DFT results

One Cl2 molecule in hydrogenated amorphous silicon carbonitride (SiCN:H) with 39% H (modelled as Si36N22C28H54) was studied in rev-vdW-DF2 on r2SCAN+rVV10 geometries (remark: not checked against measurements; the glass is a bond-switching model; for the intact gas, which may also react with the glass; in some cells the gas is partly an ion, which semilocal DFT favours), where its solution energy E_sol at the lowest-energy site (gas-phase reference, negative = bound, median over 5 simulation cells) equals -0.43 eV.

an O vacancy near the interface of amorphous Al2O3 on amorphous InGa3Zn2O8 (5.2 Å into the amorphous Al2O3 from interface 1, at a site bonded to 4 Al) was studied in HSE06 (remark: one site in one model), where its net spin moment of the cell at charge 0 equals 0.00 μ_B and its d(Al–Al), shortest across the vacancy in the 0 charge state equals 2.68 Å.

Within r2SCAN with half a core hole, an O atom (neighbours Ga at 1.91 Å (which has 5 O), Zn at 1.92 Å (4 O), In at 2.09 Å (6 O), Zn at 2.43 Å (5 O)) in amorphous 1:1:2 indium-gallium-zinc oxide (undefected host, quenched structure no. 3, broadening width 1 eV, energies corrected to reproduce the experimental peak in ZnO) (remark: such values missed their lab check; a learned potential made the glass) is found to have an O K-edge XANES onset energy at σ = 0.25 Mb of 531.84 eV, an intensity-weighted mean energy of the O K-edge absorption (528–548 eV) of 539.00 eV, a position of the 1st of 4 absorption peaks at the O K edge of 533.6 eV, an O K-edge NEXAFS peak energy (2nd peak out of 4) of 535.6 eV, an O K-edge photoabsorption peak location (no. 3 of 4) of 540.4 eV and a position of the 4th of 4 absorption peaks at the O K edge of 544.6 eV.

An inhibitor layer of methanethiol (bound by MeSH + OH* → CH3S* + H2O) on amorphous Al2O3 surface with an OH density of 7.2 nm⁻² (surface cell area 1.11 nm²) was studied in HSE06-D3(BJ)//r2SCAN+rVV10 (remark: r2SCAN+rVV10 missed its lab check on layers' densities and losses; one patch of a glass that a learned potential made; the slab has a lower form), where its reaction energy per additional molecule on increasing the coverage from 0 to 0.9 nm⁻² equals 0.06 eV, its reaction energy per additional molecule on increasing the coverage from 0.9 to 1.8 nm⁻² equals 0.09 eV, its reaction energy per additional molecule on increasing the coverage from 1.8 to 2.7 nm⁻² equals 0.09 eV and its reaction energy per additional molecule on increasing the coverage from 2.7 to 3.6 nm⁻² equals 0.11 eV.

Within transition-state theory on HSE06-D3(BJ)//r2SCAN+rVV10, the reaction O-H* + SiH3(NMe2) → O-SiH3* + HNMe2 (first ligand exchange) on amorphous SiO2 with 4.1 OH per nm² (1.45 nm² cell) (remark: r2SCAN+rVV10 missed its lab check on barriers; a lower path may exist; one patch of a glass that a learned potential made; the products lie above the transition state) is found to have a log10 r (r in s⁻¹ per free site), from the gas phase at 1 Torr and 300 °C of 4.6, a log10 r (r in s⁻¹ per free site), from the gas phase at 1 Torr and 400 °C of 3.9, a base-10 logarithm of the rate constant (s⁻¹) at 100 °C, with the adsorbed state as the initial state of 9.0, a base-10 logarithm of the rate constant (s⁻¹) at 200 °C, with the adsorbed state as the initial state of 9.6, a base-10 logarithm of the rate constant (s⁻¹) at 300 °C, with the adsorbed state as the initial state of 9.9 and a base-10 logarithm of the rate constant (s⁻¹) at 400 °C, with the adsorbed state as the initial state of 10.2.

the gas-phase ion-pair formation e⁻ + GeCl(NMe2)2 → GeCl(NMe2)⁺ + NMe2⁻ + e⁻ was studied in B2GP-PLYP-D3(BJ)//ωB97X-D3(BJ) (remark: not checked against measurements), where its thermochemical threshold at 0 K equals 8.90 eV.

substitutional P at the Rh site 4.3 Å below the Al/Rh-terminated RhAl(110) surface was studied in r2SCAN+rVV10 on rescaled rev-vdW-DF2 geometries (remark: the same calculation in rev-vdW-DF2 missed its lab check on pure metals), where its substitution energy of P for Rh (P referenced to gas-phase PH3 minus 3/2 H2, Rh to solid Rh) equals 3.73 eV.

Within r2SCAN+rVV10, a free-standing (001) film of 6 cation layers cut from monoclinic (P21/c) HfO2 (with 1 H2O taken up on each face per 26 Å² cell) (remark: not checked against measurements) is found to have a distance between cation planes 1 and 2, counting inward from the surface (average of top and bottom faces) of 2.609 Å, a distance between cation planes 2 and 3, counting inward from the surface (average of top and bottom faces) of 2.601 Å and a distance between cation planes 3 and 4, counting inward from the surface (average of top and bottom faces) of 2.603 Å.

Within LDA, P42/nmc tetragonal ZrO2 containing 3.12% lanthanum and 3.12% tantalum on the metal sites (σ = 0, single SQS configuration, Zr30LaTaO64) (remark: not checked against measurements) is found to have a tr(ε_∞)/3 of 5.59.

Within r2SCAN, Mo migration by the vacancy mechanism in RuAl (Pm-3m) (on Al's site, paired with a vacancy of Al, rich limits set by the pure elements or spontaneous vacancies, ignoring other compounds) (remark: this method missed its lab check; the vacancy wasn't relaxed in its final electronic state; diffusion in real samples may be far faster) is found to have a Q with thermal equilibrium vacancies (Ru-rich limit) of 6.57 eV and a Q with thermal equilibrium vacancies (Al-rich limit) of 7.99 eV.

Within ωB97X-D3(BJ), gaseous BF(OH)⁺ (singlet, cation of: fluoro(hydroxo)boron) is found to have a zero-point energy of 0.516 eV.

gaseous IrClBr3 (name: tribromochloroiridium) was studied in ωB97M-V//ωB97X-D3(BJ) (remark: not checked against measurements; a ground state's spin is unsure), where its adiabatic IP equals 9.02 eV and its EA (adiabatic) equals 4.64 eV.

the elementary step cyclo[CH2CH2CH2CH2CHCH]* → cyclo[CH2CH2CH2CHCHCH]* + H* over Si-terminated WSi2(112) (tetragonal phase) was studied in RPBE//rev-vdW-DF2 (remark: not checked against measurements), where its ΔE_r (each adsorbed species calculated separately) equals -0.16 eV.

the reaction of SiH2Cl2 with SiHCl3 to form SiHCl2SiCl3 and H2 in the gas phase was studied in PW6B95-D3(BJ)//ωB97X-D3(BJ) (remark: not checked against measurements), where its ΔH_r(T = 298 K) equals 11.9 kJ/mol.

RuO4 adsorbed on clean (001) surface of C54-type TiSi2 (surface cell area 1.57 nm²) was studied in r2SCAN+rVV10 (remark: includes a rearrangement of the surface; the adsorbed molecule has a nearly broken bond; the slab has a lower form), where its nearest-neighbor distance from the molecule's O to surface Ti equals 1.80 Å, its nearest-neighbor distance from the molecule's O to surface Si equals 1.71 Å, its maximum Ru-O bond strain in the molecule on adsorption equals 21 % and its Bader charge of the adsorbate equals -2.89 e.

An O atom (bonded to H and C, and to Al of the surface; donating an H bond to O) of intact adsorbed hexafluoroacetylacetone (enol) on bare (110) face of NiAl (adsorbed at a surface density of 1.08 × 10¹⁴ per cm²) was studied in PBEsol ΔSCF on r2SCAN+rVV10 geometries (remark: not checked against measurements), where its core-level O 1s binding-energy shift (relative to O bonded to H and C in gaseous Hhfac, after adding the adsorbate-free surface's work function) equals -2.36 eV.

Within DD-PBE0 on HSE06 geometries, the point defect As_N in wurtzite aluminum nitride (charge +2, spin 1, about Cs symmetry, nucleus: Al with 3 N at 1.83 to 1.85 Å and 1 As at 2.37 Å, 2.37 Å from the atom with the most spin, mean of 2 alike) is found to have a quadrupole coupling constant C_Q(²⁷Al) of 17.5 MHz and a net spin within the atom's Voronoi cell of 0.076 electrons.

A Zn atom (neighbours O at 1.89, 1.99 and 2.00 Å; H at 1.63 Å; nearest metal Zn at 2.77 Å; 1.63 Å from the defect) at interstitial H (charge -1; as H on metal; nearest metals Zn at 1.6 Å, Zn at 1.7 Å, Zn at 2.5 Å, Zn at 2.9 Å and Zn at 3.1 Å) in low-density non-crystalline InGaZnO4 (mass density 5.53 g/cm³) was studied in r2SCAN (remark: such values missed their lab check; a learned potential made the glass; usually not the lowest form at this charge; includes a lasting rearrangement of the glass), where its QCC C_Q for Zn-67 equals -14.5 MHz and its electric-field-gradient (EFG) asymmetry η equals 0.60.

Within r2SCAN, Ti at the Rh/TaN coincidence phase boundary, (111) plane of Rh against the Ta-terminated (0001) plane of WC-type TaN (substituting on the most open Rh site, one solute atom per 1.00 nm², matched at 16:13 surface cells, rotated by 13.9°, TaN strained by 1.5% and 1.5%) (remark: not checked against measurements; an idealized interface, with no sites tried inside the TaN) is found to have a segregation energy relative to a substitutional site in bulk Rh (negative = favorable segregation) of 1.20 eV.

Within CCSD(T)//ωB97X-D3(BJ), gaseous TiMe3 (name: trimethyltitanium) (remark: not checked against measurements; a ground state's spin is unsure) is found to have an EA (adiabatic) of 0.48 eV and a vertical electron detachment energy of the anion of 0.79 eV.

Within harmonic transition-state theory on optB88-vdW//rev-vdW-DF2, the reaction between surface-bound ZnBr and H that leaves Zn and HBr adsorbed on the (110) plane of tungsten (remark: the same calculation in rev-vdW-DF2 missed its lab check on barriers; a lower path, on which other bonds change too, may exist; no saddle, and the path may rise further) is found to have a log10 of the forward rate constant in s⁻¹ at 200 °C, per site at unit coverages of -7.6, a log10 of the forward rate constant in s⁻¹ at 300 °C, per site at unit coverages of -3.8, a log10 of the forward rate constant in s⁻¹ at 400 °C, per site at unit coverages of -1.0 and a log10 of the site-normalized backward rate constant in s⁻¹ at unit coverages, 300 °C of 12.6.

Tricarbonyl(1,3-cyclohexadiene)ruthenium adsorbed on β-Si3N4(0001) surface with OH and NH densities of 6.0 and 6.0 nm⁻², respectively (surface cell area 1.50 nm²) was studied in transition-state theory on HSE06-D3(BJ)//r2SCAN+rVV10 (remark: not checked against measurements; the slab has a lower form), where its Arrhenius activation energy E_a,des for desorption of the intact molecule, T = 250 °C equals 0.56 eV, its log10 of the rate coefficient for molecular desorption in s⁻¹ at 150 °C equals 11.2 and its log10 of the rate coefficient for molecular desorption in s⁻¹ at 250 °C equals 12.5.

The reaction InCl2* + F* + HCl(g) → InCl3* + HF(g) at a top In atom (originally bonded to 6 F) on InF3(01-12) facet (1.17 nm² supercell) was studied in RPBE//r2SCAN+rVV10 (remark: not checked against measurements; a state may be metastable), where its reaction energy of the ligand's uptake equals 0.27 eV.

The removal of one surface atom as Al(g) on initially bare Al(100), after adsorbing 0.8 O per nm² (1.27 nm² cell) was studied in RPBE//r2SCAN+rVV10 (remark: not checked against measurements; a rebuilt layer, which a real surface needn't reach; an upper bound), where its E_removal (easiest site found, any ligands from the surface) equals 3.55 eV.